[PET-OMat-S (machine-learned potential)] BaPbN2C2S2Cl2 (space group Pm) (remark: doubtful: it includes the strain energy of another functional's geometry): energy relative to the composition-weighted average of BaNCSCl and PbNCSCl in their P21/m forms = 8.358 meV atom⁻¹